First-principles data

Task: estimate the rev-vdW-DF2 result for BiAlSb₂Te₆ (space group R3m, #160) (under biaxial strain of +0.8% in the (0001) plane).
Answer: atomic volume 32 A^3/atom

Q: What does SevenNet-l3i5 (machine-learned potential) give for Sr₂GeVO₆ (space group P3̄m1, #164) (remark: without LO-TO splitting)?
A: The highest phonon wavenumber at q = 0 (without LO–TO splitting) is 662 cm^-1.